DFT results

We ran GGA-PBEsol on O diffusion along the coincidence interface of Ir(111) with Ti-terminated TiN(111) (matched at 16:13 surface cells, rotated by 13.9°, TiN strained by 0.8% and 0.8%) (remark: the same calculation in r2SCAN missed its lab check; an idealized interface; metastable, as the host can rebuild around the defect) and found that its energy of the substitutional O above the most stable state of O there is 0.59 eV.